DFT results

## free-standing (011) slab of polar orthorhombic (Pca21) ZrO₂ with 12 cation layers, polar along c, each face carrying 3 H₂O per 38 Å² cell, with 1 H⁺ fewer on the positive face and 1 more on the negative face
r2SCAN on r2SCAN+rVV10 geometries results
remark: not checked against measurements; sensitive to the arrangement of H
vacuum level on the side the polarization points toward minus that on the opposite side: 0.50 eV

## free-standing (101) slab of polar orthorhombic (Pca21) HfO₂ with 8 cation layers, polar axis along c, under +1.5% biaxial strain, 1 OH⁻ adsorbed on the positive surface and 1 H⁺ on the negative surface per 37 Å² cell
LDA on r2SCAN+rVV10 geometries results
remark: not checked against measurements; sensitive to the arrangement of H
vacuum level on the side the polarization points toward minus that on the opposite side: 1.38 eV

## a free-standing (101) film of 5 cation layers cut from polar orthorhombic (Pca21) Hf0.5Zr0.5O2, polar axis c, Hf and Zr in alternate planes, bare
LDA on r2SCAN+rVV10 geometries results
remark: not checked against measurements; it may have no barrier to the lower form; only metastable
vacuum level on the side the polarization points toward minus that on the opposite side: -0.95 eV

## freestanding AlN thin film with (0001) orientation and 3 cation layers derived from the wurtzite structure (P63mc), 2×2 slab, positive and negative faces covered with OH⁻ and H⁺, respectively, at 3 per 33 Å² each
PBEsol on r2SCAN+rVV10 geometries results
remark: not checked against measurements; sensitive to the arrangement of H
vacuum level on the side the polarization points toward minus that on the opposite side: 0.83 eV

## freestanding ZnO thin film with (0001) orientation and 6 cation layers derived from the wurtzite structure (P63mc), 2×2 slab, positive and negative faces covered with NH₂⁻ and H⁺, respectively, at 2 per 36 Å² each
r2SCAN on r2SCAN+rVV10 geometries results
remark: not checked against measurements; sensitive to the arrangement of H
vacuum level on the side the polarization points toward minus that on the opposite side: -0.19 eV